Crystal  Space group  Case  Method  Result
Pb4S2SeTe  P4mm  uniaxially strained by +4.5% along [100], zero transverse strain  MS-PBEl  calculated band gap 0.3 eV
In2Ga2S3Se  P3m1  -  rVV10  lowest optical phonon at the zone centre (negative if imaginary) 19.70 cm⁻¹